First-principles data

[HSE06 ΔSCF on r²SCAN+rVV10 geometries] α-quartz SiO2(0001) with a geminal silanol density of 9.7 nm⁻², Si atom (in Cl5Si2; bonded to 2 Cl and Si, and to O of the surface) of the adsorbed product of the step O-H* + Si2Cl6 → O-Si(SiCl3)Cl2* + HCl (SiCl3 = trichlorosilyl), coverage 0.70 per nm² (remark: its lab check passed, but had no case like this; the product may have lower forms): binding energy Eb of the silicon 2p3/2 level with respect to the vacuum level of the surface without adsorbates (calibrated to one measured line) = 108.68 eV, Si 2p3/2 chemical shift referenced to the substrate's own Si 2p3/2 line = -0.05 eV
[HSE06 ΔSCF on r²SCAN+rVV10 geometries] AlN(10-10), with one F on each top Al and one H on each top N, Si atom (in ClH2Si; bonded to 2 H and Cl, and to F of the surface) of reacted SiH2Cl2 (split into ClFH2Si (with F from the slab, with no bond to the surface) and Cl (on Al)), coverage 1.08 per nm² (remark: its lab check passed, but had no case like this; other products may be lower): binding energy Eb of the silicon 2p3/2 level with respect to the vacuum level of the surface without adsorbates (calibrated to one measured line) = 109.09 eV
[RPBE ΔSCF on r²SCAN+rVV10 geometries] clean NiSi(010) (Pnma setting, b the shortest axis), surface Si atom (bonded to 4 Ni and Si, and to S of the adsorbate; level with the adsorbate-free surface's top heavy atom) beside reacted BuSH (split into C4H9S (on Si) and H (on Si)), coverage 0.89 per nm² (remark: its lab check passed, but had no case like this; the thin slab distorts; the surface is metastable, as it has a lower form; other products may be lower): binding energy of the Si 2p3/2 photoemission line (zero at the Fermi level, calibrated using one measured line) = 99.65 eV, Si 2p3/2 chemical shift referenced to the substrate's own Si 2p3/2 line = -0.03 eV
[HSE06 ΔSCF on r²SCAN+rVV10 geometries] bare m-HfO2(001) surface, Si atom (in H7NSi3; bonded to 3 H and N) of reacted trisilylamine (split into H8NSi3 (on Hf and O) and H (on Hf)), coverage 0.95 per nm² (remark: its lab check passed, but had no case like this; the surface is metastable, as it has a lower form; other products may be lower): binding energy Eb of the silicon 2p3/2 level with respect to the vacuum level of the surface without adsorbates (calibrated to one measured line) = 106.42 eV
[r²SCAN ΔSCF on r²SCAN+rVV10 geometries] bare GaN(10-10), Si atom (bonded to 3 H and N) of intact adsorbed SiH3(NiPr2), coverage 1.01 per nm² (remark: its lab check passed, but had no case like this; at best metastable, as a reacted form is lower): binding energy Eb of the silicon 2p3/2 level with respect to the vacuum level of the surface without adsorbates (calibrated to one measured line) = 106.66 eV
[PBEsol ΔSCF on r²SCAN+rVV10 geometries] β-Si3N4 (0001) surface without adsorbates, surface Si atom (bonded to 3 N, and to F of the adsorbate; 0.2 Å below the adsorbate-free surface's top heavy atom) beside reacted hexafluorobutadiene (split into C2F3 (on N and Si), C2F2 (on N and Si) and F (on Si)), coverage 0.67 per nm² (remark: its lab check passed, but had no case like this; the surface is metastable, as it has a lower form; other products may be lower): binding energy Eb of the silicon 2p3/2 level with respect to the vacuum level of the surface without adsorbates (calibrated to one measured line) = 107.72 eV, Si 2p3/2 chemical shift referenced to the substrate's own Si 2p3/2 line = 1.00 eV
[r²SCAN ΔSCF on r²SCAN+rVV10 geometries] Si(100)-(2×1), with one NH2 and one H on each dimer, and every NH2 on the same side of the row, surface Si atom (bonded to N and 2 Si, and to O of the adsorbate; 1.6 Å below the adsorbate-free surface's top heavy atom) beside reacted N2O (split into N2 (with no bond to the surface) and O (on Si)), coverage 0.85 per nm² (remark: other products may be lower): binding energy Eb of the silicon 2p3/2 level with respect to the vacuum level of the surface without adsorbates (calibrated to one measured line) = 104.69 eV, Si 2p3/2 chemical shift referenced to the substrate's own Si 2p3/2 line = 1.45 eV, initial-state Si 2p3/2 chemical shift referenced to the substrate signal = 0.72 eV, Si 2p3/2 XPS shift due to final-state effects, measured from the substrate's own peak = 0.73 eV
[RPBE ΔSCF on r²SCAN+rVV10 geometries] bare Mo(110), Si atom (bonded to 2 H and 2 N, and to 4 Mo of the surface) of intact adsorbed SiH2(NEt2)2, coverage 0.65 per nm² (remark: its lab check passed, but had no case like this; at best metastable, as a reacted form is lower): binding energy of the Si 2p3/2 photoemission line (zero at the Fermi level, calibrated using one measured line) = 100.69 eV
[r²SCAN ΔSCF on r²SCAN+rVV10 geometries] clean c-TaN(100) with a distorted structure, Si atom (bonded to 2 H and N, and to N of the surface) of intact adsorbed trisilylamine, coverage 0.65 per nm² (remark: its lab check passed, but had no case like this; the thin slab distorts; the surface is metastable, as it has a lower form; the slab is probably too thin, so it may be 0.4 eV off; at best metastable, as a reacted form is lower; a bond of the surface opens): binding energy of the Si 2p3/2 photoemission line (zero at the Fermi level, calibrated using one measured line) = 101.59 eV
[r²SCAN ΔSCF on r²SCAN+rVV10 geometries] clean hexagonal La2O3(0001), Si atom (bonded to 3 C and Cl) of intact adsorbed SiMe3Cl, coverage 0.83 per nm² (remark: its lab check passed, but had no case like this; at best metastable, as a reacted form is lower; a little less sure, as it converged slowly): binding energy Eb of the silicon 2p3/2 level with respect to the vacuum level of the surface without adsorbates (calibrated to one measured line) = 106.43 eV
[RPBE ΔSCF on r²SCAN+rVV10 geometries] pristine Rh(111), Si atom (in C4H10NSi; bonded to N, and to 3 Rh of the surface) of reacted SiH3(NEt2) (split into C4H10NSi (on Rh) and 3 × H (on Rh)), coverage 1.01 per nm² (remark: its lab check passed, but had no case like this; other products may be lower): binding energy of the Si 2p3/2 photoemission line (zero at the Fermi level, calibrated using one measured line) = 99.40 eV
[RPBE ΔSCF on r²SCAN+rVV10 geometries] clean CoSi2(111) with the surface stacking sequence Si/Co/Si, surface Si atom (bonded to 3 Co and 2 Si, and to Cl of the adsorbate; 0.1 Å below the adsorbate-free surface's top heavy atom; one of 2 alike) beside intact adsorbed WOCl4, coverage 0.91 per nm² (remark: its lab check passed, but had no case like this; partly dissociated, with a bond stretched by over 18%; at best metastable, as a reacted form is lower): binding energy of the Si 2p3/2 photoemission line (zero at the Fermi level, calibrated using one measured line) = 99.45 eV, Si 2p3/2 chemical shift referenced to the substrate's own Si 2p3/2 line = -0.04 eV